DFT results

Task: estimate the HSE06-D3//r²SCAN+rVV10 result for SiCl2 adsorbed on amorphous SiO2 with 4.1 OH per nm² (coverage 0.69 per nm², reacted: its Si on 1 O and 1 Si, inserted into a surface bond, and in the surface 1 Si-O bond opened) (remark: the same calculation in r2SCAN+rVV10 missed its lab check; one small patch, and a learned potential made the glass; the surface is metastable, as it has a lower form; other products may be lower).
Answer: reactive adsorption energy from the gas (negative if exothermic) -2.18 eV

Task: estimate the HSE06-D3//r²SCAN+rVV10 result for adsorbed HF on a fluorinated wz-ZnO (10-10) surface carrying 11.9 F atoms per nm² (coverage 0.75 per nm², reacted: split into F (on Zn) and H (on O), 1 F-H bond opened) (remark: not checked against measurements; the surface is metastable, as it has a lower form; other products may be lower).
Answer: reactive adsorption energy from the gas (negative if exothermic) -1.00 eV

Task: estimate the r²SCAN+rVV10 result for tBuCOOH adsorbed on amorphous HfO2 with 6.7 OH per nm² (coverage 0.84 per nm², reacted: split into C5H9O2 (on Hf) and H (on O), 1 O-H bond opened) (remark: not checked against measurements; one small patch, and a learned potential made the glass; other products may be lower).
Answer: reactive adsorption energy from the gas (negative if exothermic) -1.78 eV

Q: What does r²SCAN+rVV10 give for the MoOCl4 adsorption complex on clean W(110) (coverage 0.88 per nm², reacted: split into MoCl2 (on W), O (on W) and 2 × Cl (on W), 1 Mo-O and 2 Mo-Cl bonds opened) (remark: this method missed its lab check)?
A: The reactive adsorption energy from the gas (negative if exothermic) is -8.49 eV.

Task: estimate the HSE06-D3//r²SCAN+rVV10 result for Si0.5Ge0.5(100)-(2×1) with Cl-capped dimers (one Cl per dimer atom) and adsorbed O3 (coverage 0.82 per nm², reacted: split into 2 × O (on Si) and O (on Ge and Si), 2 O-O bonds opened) (remark: not checked against measurements; one random arrangement of the alloy; other products may be lower).
Answer: reactive adsorption energy from the gas (negative if exothermic) -12.22 eV

Task: estimate the r²SCAN+rVV10 result for SiH2Cl2 on a hydroxylated hexagonal La2O3(0001) slab with 10.0 surface OH per nm² (coverage 0.83 per nm², reacted: split into SiH2 (on O) and 2 × Cl (on La), 2 Si-Cl bonds opened) (remark: not checked against measurements; one of several forms of this termination; the surface is metastable, as it has a lower form; other products may be lower).
Answer: reactive adsorption energy from the gas (negative if exothermic) -3.37 eV

Task: estimate the rev-vdW-DF2 result for the GeH2 adsorption complex on clean Cu(111) (coverage 1.14 per nm², reacted: split into Ge (on Cu) and 2 × H (on Cu), 2 Ge-H bonds opened) (remark: the same calculation in r2SCAN+rVV10 missed its lab check; other products may be lower).
Answer: reactive adsorption energy from the gas (negative if exothermic) -2.78 eV

Q: What does rev-vdW-DF2//r²SCAN+rVV10 give for CF2 on Si(111) terminated by one CH3 group per surface Si atom (coverage 0.87 per nm², reacted: C2H3F2 (with CH3 from the surface, on Si)) (remark: not checked against measurements; other products may be lower)?
A: The reactive adsorption energy from the gas (negative if exothermic) is -2.03 eV.

Q: What does ωB97M-V//r²SCAN+rVV10 give for HF adsorbed on the clean anatase TiO2(001) surface (coverage 0.78 per nm², reacted: split into F (on Ti) and H (on O), 1 F-H bond opened) (remark: not checked against measurements; the real surface's reconstruction is left out)?
A: The reactive adsorption energy from the gas (negative if exothermic) is -2.59 eV.

Task: estimate the vdW-DF2 result for SiH3(NEt2) adsorbed on bare Rh(111) (coverage 1.01 per nm², reacted: split into SiC4H10N (on Rh) and 3 × H (on Rh), 3 Si-H bonds opened) (remark: the same calculation in r2SCAN+rVV10 missed its lab check).
Answer: reactive adsorption energy from the gas (negative if exothermic) -2.48 eV

Task: estimate the vdW-DF2 result for the HCl adsorption complex on clean Ti(0001) (coverage 0.84 per nm², reacted: split into Cl (on Ti) and H (on Ti), 1 Cl-H bond opened) (remark: the same calculation in r2SCAN+rVV10 missed its lab check).
Answer: reactive adsorption energy from the gas (negative if exothermic) -3.82 eV

Task: estimate the ωB97M-V//r²SCAN+rVV10 result for SiMe3Cl adsorbed on bare amorphous InGaZnO4 (coverage 0.86 per nm², reacted: split into SiC3H9 (on O) and Cl (on Zn), 1 Si-Cl bond opened) (remark: not checked against measurements; one small patch, and a learned potential made the glass; other products may be lower).
Answer: reactive adsorption energy from the gas (negative if exothermic) -2.83 eV

Q: What does r²SCAN+rVV10 give for atomic N adsorbate on non-crystalline Al2O3 with 7.2 OH per nm² (coverage 0.90 per nm², reacted: NH (with H from the surface, on O)) (remark: not checked against measurements; one small patch, and a learned potential made the glass; the surface is metastable, as it has a lower form; other products may be lower)?
A: The reactive adsorption energy from the gas (negative if exothermic) is -2.18 eV.

Task: estimate the r²SCAN+rVV10 result for the SiH4 adsorption complex on clean Pd(111) (coverage 0.95 per nm², reacted: split into SiH (on Pd) and 3 × H (on Pd), 3 Si-H bonds opened) (remark: this method missed its lab check).
Answer: reactive adsorption energy from the gas (negative if exothermic) -3.69 eV

Task: estimate the RPBE-D3//r²SCAN+rVV10 result for SiCl4 adsorbed on bare bixbyite-structured Y2O3(111) (coverage 0.52 per nm², reacted: split into SiCl3 (on O) and Cl (on Y), 1 Si-Cl bond opened) (remark: not checked against measurements; other products may be lower).
Answer: reactive adsorption energy from the gas (negative if exothermic) -3.47 eV

Q: What does HSE06-D3//r²SCAN+rVV10 give for acetylacetone (enol) adsorbed on bare monoclinic ZrO2(-111) (coverage 0.75 per nm², reacted: split into C5H7O2 (on Zr) and H (on O), 1 O-H bond opened) (remark: other products may be lower)?
A: The reactive adsorption energy from the gas (negative if exothermic) is -2.73 eV.